DFT results

DFT (r2SCAN) gives an O atom (bonded to 2 In and 1 Zn; to 2 In and 2 Zn without the defect; 2.70 Å from the defect) at an O vacancy (charge 0; the missing O was bonded to 1 In, 1 Ga and 2 Zn; nearest metals Ga at 1.7 Å, Zn at 2.0 Å, In at 2.4 Å, Zn at 2.5 Å and Ga at 3.2 Å) in amorphous oxide with a metal composition of In:Ga:Zn = 3:2:1 (remark: such values missed their lab check; a learned potential made the glass) a NQCC C_Q for ¹⁷O of 5.07 MHz and an asymmetry parameter of the nuclear quadrupole interaction of 0.31.